Computed values

Formula, Symmetry, Case, Functional, Result
YMg11Pd, C2/m, -, DFT (r2SCAN), average volume per atom 22.2 Å^3/atom
Fe2Pt3Zn, P4/mmm, -, DFT (r2SCAN), worst-axis resistivity scaling figure of merit ρ_0 × λ 12.5 ×10⁻¹⁶ Ω m²; transport spin polarization P_t 46 %
FeO6Ru2, P42/mnm, 99Ru Mössbauer spectrum, DFT (r2SCAN), chemical isomer shift of Ru relative to ruthenium metal -0.10 mm/s; eQV_zz(Ru) 0.46 mm/s; EFG V_zz (Ru) 5.99 ×10²¹ V/m²; asymmetry parameter η of the Ru EFG tensor 0.80
GaLaPtY, Amm2, -, DFT (r2SCAN), "abs. cross section per particle volume (small sphere in water, 400–700 nm) 23 μm²/μm³; abs. cross section per particle volume (small sphere in water, 700–1350 nm) 6.0 μm²/μm³"
cubic double perovskite InO6SbSr2, -, -, DFT (r2SCAN), average Bader volume of Sr 16.9 Å3; average Bader volume of In 10.4 Å3; average Bader volume of Sb 8.3 Å3; average Bader volume of O 13.8 Å3
CuO6PtSr2, P21/c, -, r2SCAN+U, PDOS(E_F) of strontium 4d orbitals per eV per atom of Sr 0.056; PDOS(E_F) of copper 3d orbitals per eV per atom of Cu 0.25; PDOS(E_F) of platinum 5d orbitals per eV per atom of Pt 1.00; PDOS(E_F) of oxygen 2p orbitals per eV per atom of O 0.35
AgCr4InTe8, F-43m, -, r2SCAN with spin–orbit coupling, spin-only saturation magnetization μ₀M_s 0.36 T
SSe2SiTl2, C2/m, -, r2SCAN+rVV10, effective mass of electrons 0.62 m0